formula & space group & case & functional & remark & result & measured \\
\hline
ordered ReS₁.₅Se₀.₅ & P3m1, #156 & at 1.5 gigapascals & r²SCAN+D3(BJ) & - & near-Fermi-level density of states (DOS, window half-width ≈ 0.2 eV) 0.871 states/eV per atom & - \\
ordered Na₀.₅Li₀.₅BCl₄ & Amm2, #38 & - & DFT (PBEsol) & doubtful & reciprocal of the direction-averaged inverse hole effective mass 2.598 m0 & - \\
BaLaBi₂Sb₂ & Cm, #8 & - & DFT (PBE) & - & average nearest-neighbor distance at the 10-coordinate La site 3.528 angstrom & - \\
NbTi3O8 & Pmm2 & - & r2SCAN meta-GGA & - & near-Fermi-level density of states (DOS, window half-width ≈ 0.4 eV) 0.471 states/eV per atom & - \\
CeOCl & P4/nmm & - & DFT (PBE) & - & wavenumber of the lowest-lying optical phonon at the Brillouin zone centre (negative if imaginary) 102.3 cm⁻¹ & - \\
HfTaN₂ & P4/mmm, #123 & at the lattice parameters of HfWN₂ & DFT (PBEsol) & - & near-Fermi-level density of states (DOS, window half-width ≈ 0.2 eV) 0.373 states/eV per atom; average vF 9.660 10⁵ m/s & - \\
ceria (cerium dioxide) & Fm3̄m, #225 & - & DFT (PBE) & - & calculated E_gap 2.08 eV & band gap 3.2 eV (bulk) \\
fcc copper & - & - & r2SCAN meta-GGA & - & near-Fermi-level density of states (DOS, window half-width ≈ 0.2 eV) 0.283 states/eV per atom; average vF 11.53 10⁵ m/s; Voigt–Reuss–Hill shear modulus 56.77 GPa; E_VRH 152.4 GPa; C11 198.8 GPa; C12 141.7 GPa & shear modulus 48.3 GPa (293 K, isotropic aggregate), Young's modulus 120 GPa (293 K, soft), C11 168.3 GPa (single crystal, 298 K), C12 122.1 GPa (fcc) \\
Hf2W5N7 & C2/m & - & PET-OMAD-S (machine-learned potential) & - & average volume per atom 10.5 A^3/atom & - \\
NbTi & Pm3̄m, #221 & - & PET-OMat-S (machine-learned potential) & without LO-TO splitting & highest phonon wavenumber at q = 0 (without LO–TO splitting) 210 cm⁻¹ & - \\
TiSi₂C₃ & I4̄m2, #119 & - & LDA (VWN) & - & reciprocal of the direction-averaged inverse hole effective mass 0.699 m0 & - \\
CsK₂V₈O₁₇ & Cm, #8 & - & r2SCAN meta-GGA & - & total magnetic moment per atom 0.32 μB per atom & - \\
MoSSe & - & sheet & Stillinger-Weber (force field) & without LO-TO splitting & highest phonon wavenumber at q = 0 (without LO–TO splitting) 480 cm⁻¹ & - \\
Zr₂CSi & R3̄m, #166 & - & PET-OMat-S (machine-learned potential) & without LO-TO splitting & highest phonon wavenumber at q = 0 (without LO–TO splitting) 546 cm⁻¹ & - \\
HgCd2Zn2S5 & R3m & +3% biaxial strain in the (0001) plane, other dimensions held & Stillinger-Weber (force field) & - & E_strain 22.64 meV/atom; mean in-plane stress (negative in compression) 5.037 GPa & - \\
TlNi₃F₇ & Imma, #74 & - & PBE+U & - & maximum site-projected spin moment 1.850 μ_B & - \\